Formula; Case; Theory; Remark; Interlayer relaxation between cation layers 1 and 2 relative to the bulk (numbered from the surface, averaged over both faces) [%]; Interlayer relaxation between cation layers 2 and 3 relative to the bulk (numbered from the surface, averaged over both faces) [%]
substrate-free HfO2 film 5 cation layers thick, cut parallel to the (-111) plane of the monoclinic P21/c crystal; 4 O removed per 44 Å² of each surface, with 2 F added in place of each; r²SCAN+rVV10; not checked against measurements; 5.5; 0.1